Within r²SCAN+rVV10, a (100)-oriented surface of AlNbNiRu (I-4m2) (8.0 Å thick) is found to have a surface formation energy of 2.66 J/m2. The Mn_i⁰ defect in MnSi2Zr6 (P31m) (27-atom supercell, referenced to the pure elements) was studied in SevenNet-l3i5 (machine-learned potential), where its E_f equals 1.00 eV. Within r²SCAN+rVV10, S3SeSn4 (P1) is found to have a formation energy from the elements of -0.53 eV/atom. Al2CaPdSi (Fmm2) was studied in DFT (PBEsol), where its elastic-constant Debye temperature T_D equals 434.3 K. Within r²SCAN+D3(BJ), Al substituting for Cd in cinnabar-type CdTe (P3121) (1 in 12) (remark: doubtful) is found to have a ΔE_sub of 1.06 eV. Sc4RuZnGa2 (R-3m) was studied in PET-OMat-S (machine-learned potential), where its arithmetic mean of the Voigt and Reuss shear moduli equals 46.52 GPa, its isotropic Young's modulus in the Voigt–Reuss–Hill (VRH) scheme equals 119.7 GPa, its c11 equals 170.1 GPa, its c12 equals 63.17 GPa, its c13 equals 44.28 GPa and its c33 equals 195.4 GPa. A (100)-oriented surface of AuIn2Ni2 (P4/mbm) (3.4 Å thick) was studied in vdW-DF3-opt2 (remark: doubtful: it includes the strain energy of another functional's geometry), where its surface formation energy equals 1.43 J/m2. Within r2SCAN meta-GGA, a (110)-oriented surface of BiCoCuIn (Pmc2_1) (9.7 Å thick) is found to have a work function of 4.17 eV. Within PET-OMat-S (machine-learned potential), the B_C defect in CGaTi2 MAX phase (P6_3/mmc) (substitution level 1/8) is found to have a ΔE_sub of 1.33 eV. The As_Te defect (site 3 of 3) in Cd4Se2Te3Zn (C2) (substitution level 1/9) was studied in DFT (PBEsol), where its calculated largest energy gap near the Fermi level equals 0.399 eV and its calculated energy gap between occupied and unoccupied states equals 0.000 eV. Within vdW-DF, CdInPSe (R3m) is found to have an electron effective mass m* of 0.05 m₀. Within r²SCAN+rVV10, AgAuY6Zn4 (I4/mmm) is found to have a N(E) within ~0.4 eV of E_F of 0.680 states/eV per atom. Within r²SCAN+SOC, Ti substituting for Sc in ScZr3O (Pm-3m) (1 in 8) is found to have a N(E) within ~0.4 eV of E_F of 0.876 states/eV per atom. A (11-20)-oriented surface of Al3As2Ga2Sb3 (R3m) (6.3 Å thick) was studied in HSE12s, where its calculated minimum direct band gap equals 0.667 eV. A (010)-oriented surface of C3SiTa3Ti (Cm) (7.6 Å thick) was studied in WC, where its N(E) within ~0.2 eV of E_F equals 0.495 states/eV per atom. Within r2SCAN meta-GGA, Zn2HfSnO6 (P21/c) (remark: doubtful) is found to have an orientationally averaged effective hole mass (harmonic average) of 1.560 m₀.